DFT results

We ran r2SCAN on HSE06 geometries on a Sn-vacancy complex in carbon [Fd-3m] (charge 0, spin 1, about D3d symmetry, nucleus: C with 3 C at 1.51 Å and 1 Sn at 2.09 Å, with the most spin, mean of 6 alike) (remark: in a test radical the isotropic part was over 25% off the all-electron value) and found that its carbon-13 contact hyperfine coupling is 42.4 MHz and its b(¹³C) (where A∥ = a + 2b) is 14.4 MHz. We ran PBEsol on HSE06 geometries on a B dopant on a Si site neighboring a B dopant on a Si site in 3C-silicon carbide [F-43m] (3C polytype, charge -1, spin 1/2, about Cs symmetry, nucleus: C with 1 B at 1.79 Å and 3 Si at 1.88 Å, 2.72 Å from the atom with the most spin) and found that its carbon-13 contact hyperfine coupling is 40.8 MHz, its b(¹³C) (where A∥ = a + 2b) is 7.21 MHz and its Voronoi spin population of the atom is 0.073 electrons.